Computed values

When a-In-Ga-O (In:Ga = 1:2) containing an O_i defect (site-averaged) is calculated with DD-PBE0 + transition-state theory with r2SCAN prefactors (remark: a learned potential made the glass; not checked against measurements; it may sooner change its charge at some sites; a lower hop is often missed), the log₁₀(k/s⁻¹) for the lowest-barrier hop of the excess oxide ion, q = -2, 100 °C is -1.3, the log₁₀(k/s⁻¹) for the lowest-barrier hop of the excess oxide ion, q = -2, 250 °C is 2.9 and the log₁₀(k/s⁻¹) for the lowest-barrier hop of the excess oxide ion, q = -2, 400 °C is 5.2.